Simulation summary

According to PBEsol, the band of the bend of OH bonded to Ga and Si (one mode per cell) at the reacting site after the step O-SiMe3* + GaMe3 → O-GaMe2* + SiMe4 (earlier: SiMe3(NMe2) binds at O-H and loses NMe2 as HNMe2) on α-cristobalite SiO2(101) with 4.9 single silanols per nm² (1.6 nm² cell) (remark: not checked against measurements; the product may have lower forms) has an I_IR per cell (E ⊥ surface) of 60 km/mol.
At the rev-vdW-DF2 level, the band of the rock of CH3 bonded to In (the lower in wavenumber of 2 such; 3 modes per cell) at the reacting site after the step InMe3 → InMe2* + Me* on uncovered (0001) face of ruthenium (1.0 nm² cell) (remark: not checked against measurements; the product may have lower forms) shows an I_IR per cell (E ⊥ surface) of 0.1 km/mol.
According to rev-vdW-DF2, the band of the symmetric Hf-Cl stretch of Cl bonded to Hf and Rh (one mode per cell) at the reacting site after the step HfCl4 → HfCl3* + Cl* on uncovered (111) face of rhodium (1.0 nm² cell) (remark: not checked against measurements; the product may have lower forms) has an I_IR per cell (E ⊥ surface) of 2.4 km/mol.
According to PBEsol, the band of the Ti-O stretch of OH bonded to Ga and Ti (mixed with the Ga-O stretch of O bonded to Ga and Ti; one mode per cell) at the reacting site after the step O-H* + TiCl4 → O-TiCl3* + HCl on OH-terminated amorphous InGaZnO4 (6.9 OH nm⁻²) (1.2 nm² cell) (remark: not checked against measurements; one small patch, and a learned potential made the glass; the product may have lower forms) has an I_IR per cell (E ⊥ surface) of 37 km/mol.
According to PBEsol, the band of the antisymmetric Al-F stretch of F bonded to two Al (one mode per cell) at the reacting site after the step MoF6 → MoF5* + F* on bare Al(111) (1.1 nm² cell) (remark: not checked against measurements; the product may have lower forms) has an I_IR per cell (E ⊥ surface) of 1.9 km/mol.
At the rev-vdW-DF2 level, the band of the rock of CH3 bonded to C (mixed with the C-C stretch of CH3 bonded to C; rock of CH2 bonded to C and N; the higher in wavenumber of 2 such; 7 modes per cell) at the reacting site after the step Si-H* + Hf(NEt2)4 → Si-Hf(NEt2)3* + HNEt2 on H/Si(100)-(2×1) at 1 ML coverage (one H on each dimerized Si) (1.2 nm² cell) (remark: not checked against measurements; the product may have lower forms) shows an I_IR per cell (E ⊥ surface) of 7.2 km/mol.
At the rev-vdW-DF2 level, the band of the Si-H stretch of SiH bonded to four Mo (one mode per cell) at the reacting site after the step SiH2Cl* → SiH2* + Cl* (earlier: SiH2Cl2 dissociates at its bond to Cl) on uncovered (110) face of molybdenum (1.1 nm² cell) (remark: not checked against measurements; the product may have lower forms) shows an I_IR per cell (E ⊥ surface) of 31 km/mol.
At the rev-vdW-DF2 level, the band of the bend of OH bonded to two La and Mo (the lower in wavenumber of 2 such; one mode per cell) at the reacting site after the step O-H* + MoO2Cl2 → O-MoO2Cl* + HCl on hydroxylated h-La2O3(0001) (10.0 OH nm⁻²) (1.2 nm² cell) (remark: not checked against measurements; one of several forms of this termination; the product may have lower forms) shows an I_IR per cell (E ⊥ surface) of 0.0 km/mol.
At the rev-vdW-DF2 level, the band of the Al-O stretch of OH bonded to Al (mixed with the motion of the slab's own bonds; the higher in wavenumber of 2 such; one mode per cell) at the reacting site before the step O-H* + HfCl4 → O-HfCl3* + HCl on amorphous Al2O3 with 7.2 OH per nm² (1.1 nm² cell) (remark: not checked against measurements; one small patch, and a learned potential made the glass; other bonds also changed, which the equation doesn't show) shows an I_IR per cell (E ⊥ surface) of 44 km/mol.
At the r²SCAN+rVV10 level, the band of the rock of PH2 bonded to Ge (one mode per cell) at the reacting site after the step PH3(g) → PH2* + H* (at two bonded surface atoms (bare Ge and bare Ge)) on otherwise H-passivated (110) surface of Ge (1.4 nm² cell) (remark: not checked against measurements; the product may have lower forms) shows an I_IR per cell (E ⊥ surface) of 0.1 km/mol.
According to PBEsol, the band of the Ru-O stretch of O bonded to two Ir and Ru (one mode per cell) at the reacting site after the step RuCp2 → Ru(C5H5)* + C5H5* on Ir(111)-(2×2)-O (fcc hollow, 1/4 ML) (1.0 nm² cell) (remark: not checked against measurements; the product may have lower forms) has an I_IR per cell (E ⊥ surface) of 0.2 km/mol.
According to rev-vdW-DF2, the band of the bend of NH bonded to three Al (the lower in wavenumber of 2 such; 3 modes per cell) at the reacting site before the step O-H* + MoO2Cl2 → O-MoO2Cl* + HCl on AlN(10-10), with one OH on each top Al and one H on each top N (0.9 nm² cell) (remark: not checked against measurements) has an I_IR per cell (E ⊥ surface) of 3.4 km/mol.
According to PBEsol, the band of the rock of NH2 bonded to Si (mixed with the bend of CH bonded to two C and Ru; 2 modes per cell) at the reacting site after the step N-H* + Ru(EtCp)(dmpd) → N-Ru(EtCp)* + Hdmpd (dmpd = 2,4-dimethylpentadienyl) on β-Si3N4(0001) surface terminated with 6.0 NH2 and 6.0 NH per nm² (1.5 nm² cell) (remark: not checked against measurements; the product may have lower forms) has an I_IR per cell (E ⊥ surface) of 30 km/mol.
According to PBEsol, the band of the symmetric Co-N stretch of NH bonded to C and two Co (mixed with the motion of the slab's own bonds; one mode per cell) at the reacting site after the step aniline → NHPh* + H* (aniline dissociates at a bond to H) on bare Co(0001) (0.8 nm² cell) (remark: not checked against measurements; the product may have lower forms) has an I_IR per cell (E ⊥ surface) of 0.2 km/mol.
According to PBEsol, the band of the C-C stretch of CH3 bonded to C (2 modes per cell) at the reacting site after the step O-H* + AlEt3 → O-AlEt2* + C2H6 on HfO2(-111) (monoclinic, hydroxylated, terminal OH 2.3/nm², bridging OH 2.3/nm²) (1.3 nm² cell) (remark: not checked against measurements; the product may have lower forms; rough, from few k-points) has a sum of the two in-plane components of the infrared intensity per cell of 40 km/mol.